Calculations on a recoiling Te atom in Sb2Te3 (tetradymite structure, bonded to 3 Sb, 140-atom cell at 0 K, at r2SCAN+rVV10's lattice, kicked about 3° off [10-10], 64° from pointing at a bonded neighbour, on a line that passes 1.8 Å from the Sb atom 4.9 Å ahead, one trajectory after a recoil of 8.29 eV) with r²SCAN molecular dynamics yield an excess potential energy over the defect-free crystal at t = 8.04 fs of 0.13 eV, an excess potential energy over the defect-free crystal at t = 11.25 fs of 0.24 eV, an excess potential energy over the defect-free crystal at t = 17.72 fs of 0.54 eV, an excess potential energy over the defect-free crystal at t = 24.34 fs of 0.91 eV, an excess potential energy over the defect-free crystal at t = 34.59 fs of 1.50 eV and an excess potential energy over the defect-free crystal at t = 52.88 fs of 2.66 eV.